## 3R-S₂W in R3m
r2SCAN+rVV10 results
calculated E_g^dir (with SOC): 1.70 eV
experiment: smallest direct gap 2.06 eV (3R, 77 K, A exciton transition energy, exciton binding not added)

## Sr3Ta2O8 in C2/c
DFT (r2SCAN) results
calculated E_g^dir (with SOC): 4.44 eV

## O₇Sr₂Ta₂ in Cmc2₁
DFT (r2SCAN) results
calculated E_g^dir (with SOC): 3.46 eV
experiment: O7Sr2Ta2 (Cmcm): band gap 4.6 eV (powder)

## C₁₄H₂₀Br₃IN₂ in C2/c
r2SCAN+rVV10 results
calculated E_g^dir (with SOC): 2.57 eV